Simulation summary

1. rhombohedral Ge3Si11 (No. 160), Vac_Ge^{0} (next to 3 Ge and 1 Si), 42-atom host supercell, Ge-rich regime: PBEsol formation energy 2.17 eV
2. tetragonal RuIrO4 (No. 113), Ru_Ir^{0}, 24-atom cell, chemical potentials of the pure elements: PBEsol formation energy -0.76 eV
3. monoclinic ZrTa2Nb3N6 (No. 8), Vac_N^{0} (next to 3 Nb and 3 Ta), 36-atom cell, chemical potentials of the pure elements: PET-MAD-S 1.6 (machine-learned potential) formation energy 1.82 eV
4. cubic Mg3NF3 (No. 221), Vac_N^{0}, 28-atom cell, chemical potentials of the pure elements: AM05 (remark: doubtful: it includes the strain energy of another functional's geometry) formation energy 5.84 eV
5. InAlN2 (P3m1), neutral N vacancy (site 5 of 6), 36-atom cell, from the pure elements: PET-OMat-S (machine-learned potential) formation energy 1.20 eV
6. triclinic SnGe3Si12 (No. 1), Ge_Si^{0} (site 5 of 12), 32-atom cell, chemical potentials of the pure elements: PBE (remark: doubtful: it includes the strain energy of another functional's geometry) formation energy 0.03 eV
7. trigonal TiTaNbC3 (No. 156), Vac_Ti^{0}, 24-atom cell, chemical potentials of the pure elements: revPBE (remark: doubtful: it includes the strain energy of another functional's geometry) formation energy 6.27 eV
8. tetragonal WP (No. 109), Vac_P^{0}, 36-atom host supercell, W-rich regime: PET-MAD-S 1.6 (machine-learned potential) formation energy 1.45 eV
9. orthorhombic Ta2O5 (No. 65), Ta_i^{0}, 28-atom host supercell, Ta-rich regime: r2SCAN formation energy 3.11 eV
10. monoclinic As2Se3 (No. 12), Vac_Se^{0} (site 3 of 3), 30-atom host supercell, As-rich regime: SevenNet-l3i5+D3(BJ) (machine-learned potential) formation energy 0.95 eV
11. rhombohedral Li16Nb2N8O (No. 148), Cu_i^{0}, 27-atom cell, chemical potentials of the pure elements: PBEsol (remark: doubtful: it includes the strain energy of another functional's geometry) formation energy 3.59 eV
12. cubic perovskite RbMgF3 (Pm-3m), neutral Rb vacancy, 40-atom cell, from the pure elements: PBE+D3 (remark: doubtful: it includes the strain energy of another functional's geometry) formation energy 6.90 eV
13. A15 Zr3Sn (Pm-3n), neutral Zr vacancy, 32-atom cell, Zr-rich: PBEsol formation energy 1.79 eV
14. L10 PdPt (No. 123), Vac_Pd^{0}, 32-atom host supercell, Pd-rich regime: MACE-MPA-0 (machine-learned potential) formation energy 1.13 eV
15. Ti8C5 (R-3m), neutral Ti vacancy (3-fold site), 26-atom cell, Ti-rich: PBEsol formation energy 4.88 eV
16. monoclinic HfTa4C5 (No. 12), Vac_C^{0} (next to 6 Ta), 30-atom cell, chemical potentials of the pure elements: optB88-vdW (remark: doubtful: it includes the strain energy of another functional's geometry) formation energy 0.80 eV